Simulation summary

| formula | space group | theory | result |
|---|---|---|---|
| MgSn₃ | Pm3̄m, No. 221 | r²SCAN | cell volume per atom 26 Å³ per atom |
| Yb(SeO₃)Cl | Pnma, No. 62 | r²SCAN | effective mass of holes in the a direction 3.4 m_0; c-axis hole mass m_h,c 4.6 m_0; effective mass of holes in the b direction 9.4 m_0 |
| TlZnPdF6 | Imma | r²SCAN | electron effective mass m_e* along the a direction 5.4 m_0; effective electron mass in the c direction 7.8 m_0; electron mass parallel to the b-axis 16 m_0 |
| ScCoRuAl | F-43m | r²SCAN | Im ε_inter at ħω = 0.5 eV 58; Im ε_inter at ħω = 0.75 eV 39; Im ε_inter at ħω = 1 eV 23; Im ε_inter at ħω = 1.25 eV 35; Im ε_inter at ħω = 1.5 eV 35; Im ε_inter at ħω = 2 eV 11 |